DFT results

| Crystal | Space group | Case | Method | Remark | Result |
|---|---|---|---|---|---|
| zinc-blende InP | F4̄3m, cubic | P–P complex (P_In–P_In), charge 0, C1 symmetry, local vibrational mode: the 11th highest of 15 found about its light atoms, in a phonon gap | DFT-r2SCAN | further local modes may be missing | modal kinetic energy fraction (one P at 2.19 Å from the defect P) 0.47; kinetic-energy weight of the mode on the defect P less distant from its closest P 0.22; fraction of the mode's kinetic energy on a nearby In atom 0.08; modal kinetic energy fraction (one P at 2.29 Å from the defect P) 0.06; modal kinetic energy fraction (one P at 2.22 Å from the defect P) 0.05; angle between the atomic displacement and a ⟨111⟩ axis, on the defect P with the shorter nearest-P distance 19 degrees |
| wurtzite GaN | P63mc | B on Ga's site next to interstitial Be, charge +2, Cs symmetry, local vibrational mode: the 12th highest of 13, shared by the defect's Be and B, in a phonon gap | DFT-r2SCAN | - | KE(defect Be)/KE(mode) 0.34; KE(defect B)/KE(mode) 0.17; fractional contribution to the kinetic energy of the mode from one nitrogen atom located 1.55 Å from the defect boron 0.10; fractional contribution to the kinetic energy of the mode from one nitrogen atom located 1.56 Å from the defect boron 0.09; squared amplitude of the normalized mass-weighted eigenvector on a Ga atom 2.46 Å from the defect Be 0.04; squared amplitude of the normalized mass-weighted eigenvector on a Ga atom 2.45 Å from the defect Be 0.04 |
| HfZrO₄ | Pc, monoclinic | C–C complex (C_O–C_O), polar orthorhombic phase, Hf and Zr in alternate (001) planes, charge +4, at a 4-fold site of O, C1 symmetry, local vibrational mode: the 3rd highest of 4 | DFT-r2SCAN | the structure may be metastable in r2SCAN | fractional contribution to the kinetic energy of the mode from one oxygen atom located 1.36 Å from the defect carbon 0.30; fractional contribution to the kinetic energy of the mode from one oxygen atom located 1.37 Å from the defect carbon 0.30; fraction of the mode's kinetic energy on one of the two C atoms of the defect 0.26; fraction of the mode's kinetic energy on the other of the two defect C atoms 0.12 |
| HfO₂ | Pca2₁, orthorhombic | C–Y complex (C_O–Y_Hf), charge 0, at a 4-fold site of O, C1 symmetry, local vibrational mode: the only one, mainly a stretch of O-C | DFT-r2SCAN | - | KE(defect C)/KE(mode) 0.61; fractional contribution to the kinetic energy of the mode from one oxygen atom located 1.46 Å from the defect carbon 0.36 |
| 3C-SiC | F-43m | B on C's site next to B on Si's site, 3C polytype, charge +1, C3v symmetry, local vibrational mode: the highest of 2, degenerate, in a phonon gap | DFT-r2SCAN | may depend on the cell's size and k-points | mode KE fraction carried by the defect B closest to Si 0.20; mode kinetic energy fraction on the larger contributor of 2 nearby C atoms 0.09; squared amplitude of the normalized mass-weighted eigenvector on a nearby C atom (smaller value of 2 such atoms) 0.08; squared amplitude of the normalized mass-weighted eigenvector on a Si atom 1.95 Å from the defect B 0.07; squared amplitude of the normalized mass-weighted eigenvector on a Si atom 1.96 Å from the defect B 0.07; mode KE fraction on one C at 1.65 Å from defect B (higher of 2 values) 0.04 |